{"compound": "BiInS3", "space_group": "P21/m", "system": "self-trapped electron", "method": "r2SCAN+rVV10", "remark": "no self-trapped carrier was found", "trapping energy [eV]": 0.00}
{"compound": "dolomite-type barium titanium borate", "space_group": "No. 148", "system": "hole trapped by its own lattice distortion", "method": "r²SCAN", "remark": "The perfect crystal gains by a distortion that a defect or a carrier set off in another calculation, so it is probably unstable at 0 K, and these numbers are for the undistorted form", "trapping energy [eV]": 0.59, "level above valence band [eV]": 1.71, "distortion energy [eV]": 1.12, "hopping barrier [eV]": 0.22}
{"compound": "monoclinic YBiSe3", "space_group": "No. 11", "system": "electron trapped by its own lattice distortion", "method": "r2SCAN+rVV10", "remark": "no self-trapped carrier was found", "trapping energy [eV]": 0.00}
{"compound": "Zn5TeSe4", "space_group": "I-4m2", "system": "self-trapped hole", "method": "r²SCAN", "remark": "no self-trapped carrier was found", "trapping energy [eV]": 0.00}
{"compound": "perovskite lanthanum scandium oxide", "system": "electron trapped by its own lattice distortion", "method": "r²SCAN", "trapping energy [eV]": 0.14, "level below conduction band [eV]": 0.68, "distortion energy [eV]": 0.54, "hopping barrier [eV]": 0.07}
{"compound": "tetragonal HgZnTe2", "space_group": "No. 115", "system": "electron trapped by its own lattice distortion", "method": "r2SCAN+rVV10", "remark": "no self-trapped carrier was found", "trapping energy [eV]": 0.00}
{"compound": "HgCdO2", "space_group": "C2/m", "system": "self-trapped hole", "method": "r²SCAN", "remark": "The perfect crystal gains by a distortion that a defect or a carrier set off in another calculation, so it is probably unstable at 0 K, and these numbers are for the undistorted form; no self-trapped carrier was found", "trapping energy [eV]": 0.00}
{"compound": "monoclinic Be2Si2As3P", "space_group": "No. 5", "system": "hole trapped by its own lattice distortion", "method": "r²SCAN", "remark": "no self-trapped carrier was found", "trapping energy [eV]": 0.00}